Simulation summary

Calculations on CuRu₂Nb (P4/mmm) with DFT-PBEsol yield a N(E) within ~0.2 eV of E_F of 1.013 states/eV per atom and a mean magnitude of the group velocity on the Fermi surface of 3.239 10⁵ m/s.